DFT results

full-Heusler Ni2HfSn
functional: RPBE
unit-cell edge length a: 6.339 Å
expt.: a = 6.237 Å (AlCu2Mn type, powder)

filled skutterudite LaOs4Sb12
functional: r2SCANh
ΔHf: -0.31 eV/atom